Calculations on $\mathrm{Fe_{Ti}}$ (site 1 of 2) in HfTi$_2$NbN$_4$ (P4mm) (1 out of 8) with r2SCAN (remark: doubtful: it includes the strain energy of another functional's geometry) yield a substitution energy of 3.44 eV.

Calculations on Ta$_2$Nb$_2$CN (P3m1) with PBEsol (remark: without LO-TO splitting) yield a highest zone-center phonon frequency of 653 cm-1.